Computed values

dimolybdenum carbide (space group Pbcn), vacancy-assisted Rh migration, substituting for Mo, with an Mo vacancy partner, cell setting a < c < b by RPBE on r²SCAN geometries (remark: not checked against measurements) => vacancy–solute binding energy, positive for attraction 0.42 eV
non-crystalline Ga-Zn oxide of metal composition Ga:Zn = 1:1, Zn atom (with a share of the trapped electrons; neighbours O at 2.03, 2.08 and 2.09 Å; nearest metal Ga at 2.50 Å; 1.66 Å from the defect) at an O vacancy holding one H (charge -1; as H on metal; the missing O was bonded to 2 Ga and 1 Zn; nearest metals Zn at 1.7 Å, Ga at 1.7 Å, Ga at 2.1 Å, Zn at 3.4 Å and Ga at 3.5 Å) by HSE06 ΔSCF on r²SCAN geometries (remark: not checked against measurements; a learned potential made the glass; metals trap two of the electrons; without the cell's charged background, about 0.2 eV higher per unit of positive charge) => Zn 2p core-level shift (CLS) from the mean Zn binding energy in the pristine film 0.03 eV
surface reaction H<sub>2</sub>O(ads) + Cl(ads) → HCl(ads) + OH(ads) on Mo(321) bearing 7.2 preadsorbed Cl per nm², surface cell area 1.11 nm² by RPBE//rev-vdW-DF2 (remark: it binds differently on the clean surface) => ΔE<sub>a</sub>,app (covered − clean), with gas-phase reference states 1.18 eV
amorphous Ga<sub>2</sub>O<sub>3</sub>, O atom (bonded to 3 Ga; 3.52 Å from the defect) at interstitial H (charge -1; as a hydroxyl; nearest metals Ga at 2.4 Å, Ga at 2.5 Å, Ga at 2.8 Å, Ga at 3.0 Å and Ga at 3.0 Å) by HSE06 on r²SCAN geometries (remark: such values missed their lab check; a learned potential made the glass; metals trap two of the electrons; includes a lasting rearrangement of the glass; the sign means little, as η is near 1) => C_Q(¹⁷O) -5.05 MHz
monoclinic hafnium oxide, W-vacancy pair (W<sub>Hf</sub>–V<sub>O</sub>), charge 0, spin 1, on the O site with 4 Hf at a mean 2.20 Å, about C1 symmetry, nucleus: Hf with 6 O at 2.01 to 2.27 Å, 3.32 Å from the atom with the most spin by hybrid DFT (HSE06) (remark: hardly checked against measurements for such a metal; the isotropic part lacks core polarization) => A<sub>iso</sub>(¹⁷⁷Hf) -9.91 MHz, ¹⁷⁷Hf dipolar HFC A<sub>dip</sub> (A∥ = A<sub>iso</sub> + 2A_dip) -0.83 MHz
non-crystalline Ga-Zn oxide of metal composition Ga:Zn = 1:2, Zn atom (neighbours O at 1.92, 1.99, 2.06 and 2.27 Å; nearest metal Ga at 2.84 Å; 2.79 Å from the defect) at interstitial H (charge +1; as a hydroxyl; nearest metals Zn at 2.3 Å, Zn at 2.5 Å, Ga at 2.6 Å, Zn at 2.8 Å and Ga at 2.9 Å) by r²SCAN ΔSCF (remark: not checked against measurements; a learned potential made the glass; includes a lasting rearrangement of the glass; without the cell's charged background, about 0.2 eV higher per unit of positive charge) => Zn 2p core-level shift (CLS) from the mean Zn binding energy in the pristine film 0.46 eV
C<sub>2</sub>H<sub>6</sub> on fluorinated cubic bixbyite Y<sub>2</sub>O<sub>3</sub>(111) with F_br at 3.1 nm⁻², 0.52 intact molecules per nm² by rev-vdW-DF2//r²SCAN+rVV10 (remark: not checked against measurements) => E<sub>slab</sub>+ads − E<sub>slab</sub> − E<sub>ads</sub>,free -0.37 eV
InN:S (P6_3mc, N_S = 8.9×10²⁰ cm⁻³, substitutional on 2.78% of the N sublattice), periodic charge-neutral doping, pristine r2SCAN lattice constants, SOC not included by TASK on r²SCAN geometries (remark: not checked against measurements) => rms electron–defect scattering matrix element of the dopant multiplied by supercell volume Ω, for q = 0.55 Å⁻¹ at 1.44 eV from the conduction band edge 38 eV Å³
trinickel silicide (space group Pm-3m), interstitial Re diffusion by RPBE on r²SCAN geometries (remark: not checked against measurements) => migration energy in the (001) plane 1.03 eV, E<sub>m</sub> (3D) 1.25 eV, highest saddle-point energy along the Re diffusion path relative to bulk Re 5.52 eV
amorphous 2:1:2 indium-gallium-zinc oxide, Zn atom (bonded to 4 O; 1.92 Å from the defect) at an O vacancy (charge +2; the missing O was bonded to 1 In and 3 Zn; nearest metals Zn at 1.9 Å, Zn at 2.4 Å, Zn at 2.4 Å, In at 2.6 Å and Zn at 3.1 Å) by DFT (r2SCAN) (remark: not checked against measurements; a learned potential made the glass; without the cell's charged background, about 0.2 eV higher per unit of positive charge; with the core hole its sign may differ) => initial-state ΔBE(Zn 1s) vs. the Zn mean in the defect-free film 0.15 eV, initial-state ΔBE(Zn 1s) vs. the same atom without the defect 0.19 eV
sapphire (alumina), C-Cl pair (C<sub>O</sub>–Cl<sub>O</sub>), charge 0, spin 1/2, about C1 symmetry, nucleus: O with 4 Al at 1.86 to 1.96 Å, 2.69 Å from the atom with the most spin by r²SCAN on HSE06 geometries (remark: in a test radical the isotropic part was over 25% off the all-electron value) => isotropic ¹⁷O hyperfine constant A<sub>iso</sub> -34.1 MHz, ¹⁷O dipolar hyperfine coupling T (A∥ = a<sub>iso</sub> + 2T) -6.06 MHz
hafnon (hafnium silicate), Pt substituting for Hf by G0W0@r²SCAN + r²SCAN relaxation energies (remark: spin-orbit coupling matters here, and is left out; less sure for a partly filled d or f shell; the host's gap may be too narrow; not converged with the cell's size; not checked against measurements) => (0/−) CTL above the VBM 3.08 eV, (−/2−) CTL above the VBM 4.34 eV
diffusion of the interstitial O along the coincidence interface of tetragonal MoSi2(110) with Si-terminated 3C-SiC(111), matched at 4:9 surface cells, rotated by 0.1°, SiC strained by -2% and -2.3% by DFT-PBEsol (remark: the same calculation in r2SCAN missed its lab check; an idealized interface) => E<sub>seg</sub> relative to the same defect in bulk MoSi<sub>2</sub> (negative = bound) -4.03 eV
reaction Si<sub>2</sub>Cl<sub>6</sub>* → 2 SiCl<sub>3</sub>* on Si-terminated CoSi<sub>2</sub>(111) precovered with 5.4 CH<sub>2</sub>CHCH<sub>2</sub> per nm², surface cell area 1.12 nm² by harmonic transition-state theory on optB88-vdW//rev-vdW-DF2 (remark: the same calculation in rev-vdW-DF2 missed its lab check on clean surfaces' barriers; the surface itself rearranges; no saddle, and the path may rise further; may be too fast, as any rise to the separated fragments isn't counted) => decadic logarithm of the forward rate coefficient in s⁻¹ at 200 °C -9.6, decadic logarithm of the forward rate coefficient in s⁻¹ at 300 °C -5.4, decadic logarithm of the forward rate coefficient in s⁻¹ at 400 °C -2.4, log10 γ (reaction probability per gas-phase collision with the surface, no blocking by the layer, 300 °C) -15.4
layered hexagonal AlN alloyed with Mg and Hf (16.7% and 16.7% of the cation sublattice, respectively), flat layers imposed, epitaxially strained to the (0001) plane of the wurtzite phase at +2% biaxial strain, single Al<sub>32</sub>Mg<sub>8</sub>Hf<sub>8</sub>N<sub>48</sub> SQS by DFT-PBEsol (remark: not checked against measurements) => energy relative to the wurtzite film 106.9 meV per formula unit
monoclinic zirconia, La-Si pair (La<sub>Zr</sub>–Si<sub>Zr</sub>), charge -1, C1 symmetry, local vibrational mode: the 3rd highest of 3 by HSE06 at r²SCAN's lattice (remark: its lab check passed, but had no case like this; may lie within the host's longitudinal optical band) => ω<sub>harm</sub> 833 1/cm
reactant complex of the gas-phase insertion TaH3Cp2 + GeH2 → TaH2(GeH3)Cp2, singlet state by ωB97X-D3(BJ) => entropy relative to the separated reactants at 298 K and 1 bar -157.6 J/(mol K), Hirshfeld charge of the first reactant fragment 0.30 e
W substituting for Al at the Σ9 (221)[1-10] symmetric tilt grain boundary in CsCl-type NiAl, one solute atom per 0.74 nm² by DFT-PBEsol (remark: not checked against measurements; the cut leaves faces that lie above the crystal's plain ones) => Rice-Wang change in work of separation per solute atom, solute at its most stable site on either fracture surface (negative if embrittling) 0.10 eV
hydroxylated anatase TiO2(001), with 4.7 terminal OH per nm², surface Ti atom (bonded to 5 O, and to C of the adsorbate; 1.5 Å below the adsorbate-free surface's top heavy atom) beside intact adsorbed 1,3-dimethylimidazol-2-ylidene, coverage 0.78 per nm² by r²SCAN+rVV10 (remark: the real surface's full reconstruction is left out; at best metastable, as a reacted form is lower) => minimum bond distance r<sub>min</sub>(Ti–O) 1.83 Å, distance from Ti to its farthest bonded O neighbor 2.12 Å, r(Ti_surf–C_ads) 2.29 Å
c-indium oxide, C-Ga pair (C<sub>O</sub>–Ga<sub>In</sub>), charge state +3, total spin 1/2, In site with CN = 6 (avg. In–O 2.19 Å), point group ≈ C1 by DD-PBE0 on HSE06 geometries (remark: probably depends on the cell's size) => total carbon spin population 0.02 electrons, total gallium spin population 0.03 electrons, total indium spin population 0.45 electrons, total oxygen spin population 0.50 electrons
a-SiO<sub>2</sub> with a low mass density, reaction Si-O + H2 → Si-H + H-O of one molecule with one Si-O bond, pre-reaction complex at one 1.62 Å bond chosen for a low-energy transition state, attacked Si bonded to 4 O, leaving O bonded to 2 Si, Si–O–Si angle 129° by r²SCAN+rVV10 (remark: the glass is a bond-switching model) => r(Si_attacked–O_leaving) 1.62 Å, internuclear distance r between the target silicon and the molecule's hydrogen atom that attacks it 3.29 Å, distance between the molecule's attacking and transferred hydrogen atoms 0.75 Å, internuclear distance r from the migrating H to the leaving-group O 3.20 Å
α-quartz GeO2 (space group P3121), vacancy of Ge, net spin 0 μB at charge 0 and 1 μB at charge -1, in a metastable form at charge 0 by HISS (remark: a lower electronic state was found; it has rearranged away from the named sites; one charge is never the lowest (negative U); such values missed their lab check) => E<sub>rel</sub> (q = 0, from the q = -1 geometry) 4.56 eV
Nb substituting for N in free-standing single-layer h-BN by hybrid DFT (HSE06) (remark: such values missed their lab check) => (2+/+) CTL above the VBM -1.26 eV, position of the +2/+1 defect transition level relative to E<sub>vac</sub> -7.82 eV
amorphous 1:3:6 indium-gallium-zinc oxide, O atom (bonded to 1 In, 1 Ga and 2 Zn; 3.32 Å from the defect) at an O vacancy (charge +2; the missing O was bonded to 1 In and 3 Zn; nearest metals Zn at 2.2 Å, Zn at 2.2 Å, Zn at 2.3 Å, In at 2.4 Å and Zn at 3.0 Å) by DFT (r2SCAN) (remark: not checked against measurements; a learned potential made the glass; includes a lasting rearrangement of the glass; without the cell's charged background, about 0.2 eV higher per unit of positive charge; with the core hole its sign may differ) => initial-state ΔBE(O 1s) vs. the O mean in the defect-free film 0.51 eV, initial-state ΔBE(O 1s) vs. the same atom without the defect -0.06 eV
H-terminated Ge(111) (one H per surface Ge atom), ordered monolayer of the alkyne C20H38 (Ge-H* + R-C≡CH → Ge-CH=CHR*, R = octadecyl), 1-molecule cell, 3.61 molecules/nm² by rev-vdW-DF2 (remark: this kind of calculation missed its lab check; such tilts were far too large) => cant angle of the chains from the surface normal 52 deg
polar orthorhombic (Pca21) Hf0.5Zr0.5O2 with Sr on 3.12% of the cation sites and compensating vacancies on 1.56% of the O sites, clamped to the polar phase's (001) plane at 0% biaxial strain, in its own lowest orientation, one quasi-random Zr16Hf15SrO63 cell by DFT-PBEsol (remark: not checked against measurements) => theoretical band gap (counting any defect levels) 3.59 eV
non-crystalline In-Zn oxide of metal composition In:Zn = 1:2, O atom (of a hydroxyl; neighbours In at 2.17 Å (which has 5 O), In at 2.33 Å (6 O), In at 2.34 Å (5 O); H at 0.970 Å; 0.97 Å from the defect) at interstitial H (charge +1; as a hydroxyl; nearest metals In at 2.5 Å, In at 2.5 Å, In at 2.6 Å, In at 2.7 Å and In at 3.5 Å), broadening of 1 eV, energy axis shifted so the ZnO peak matches experiment by r²SCAN with a full core hole (remark: such values missed their lab check; a learned potential made the glass; includes a lasting rearrangement of the glass) => O K-edge onset energy (σ = 0.25 Mb) 533.19 eV, centre of gravity of the oxygen K-edge X-ray absorption spectrum over 528–548 eV 539.11 eV, X-ray absorption peak energy E<sub>p</sub> (O K edge, 1st of 2 peaks) 535.6 eV, energy of the 2nd of 2 maxima in the oxygen K-edge X-ray absorption spectrum 540.4 eV
CH<sub>3</sub>OH* dissociating to CH<sub>3</sub>* + OH* on Al/Cu-terminated η2 CuAl(001) in the b < c < a axis convention by harmonic transition-state theory on optB88-vdW//rev-vdW-DF2 (remark: the same calculation in rev-vdW-DF2 missed its lab check on barriers) => decadic logarithm of the forward rate coefficient in s⁻¹ at 200 °C 2.4, decadic logarithm of the forward rate coefficient in s⁻¹ at 300 °C 4.3, decadic logarithm of the forward rate coefficient in s⁻¹ at 400 °C 5.7, log10(k<sub>rev</sub>/s⁻¹) at 300 °C, per site at unit coverages -12.3, log10 γ at 300 °C, γ = reaction probability per gas-surface collision -3.3
wurtzite gallium nitride (space group P6<sub>3</sub>mc), Zn-F pair (Zn<sub>Ga</sub>–F<sub>i</sub>), charge -1, spin 1/2, about Cs symmetry, nucleus: F with 1 Zn at 1.96 Å, 1 N at 2.19 Å and 2 Ga at 2.20 Å, part of the defect, 2.19 Å from the atom with the most spin by PBEsol on HSE06 geometries (remark: in a test radical the isotropic part was over 25% off the all-electron value) => Fermi contact hyperfine constant for ¹⁹F 192 MHz, anisotropic ¹⁹F hyperfine constant b (A∥ = a + 2b) 164 MHz
aluminum-doped Si<sub>3</sub>Ge (P-4m2) containing 1.9×10²⁰ cm⁻³ of substitutional Al_Si (0.521% of that sublattice), long-range-ordered alloy, q = 0 dopant with periodic images, nearest neighbors 2 Si and 2 Ge, r2SCAN lattice of the undoped host, site point group mm2, no SOC by DFT (r2SCAN) (remark: not checked against measurements; another form is close in energy, and other methods may prefer it) => E<sub>V</sub> − E<sub>F</sub> 0.113 eV, conduction band minimum relative to the Fermi level 0.636 eV
non-crystalline In-Ga oxide of metal composition In:Ga = 1:1, O atom (bonded to 2 In and 1 Ga at 1.83 to 2.11 Å), quenched, defect-free, sample ID 7 by LAK on r²SCAN geometries (remark: such values missed their lab check; a learned potential made the glass) => C_Q(¹⁷O) 3.36 MHz
(NH<sub>2</sub> + H)/Si(100)-(2×1) with one pair on every dimer and all pairs oriented alike along the row, band of the antisymmetric N-H stretch of NH2 bonded to Si (one mode per cell) at the reacting site after the step N-H* + SiMe3(NMe2) → N-SiMe3* + HNMe2, cell area 1.2 nm² by rev-vdW-DF2 (remark: not checked against measurements; the product may have lower forms) => IR band intensity per simulation cell (electric field along the surface normal) 1.7 km/mol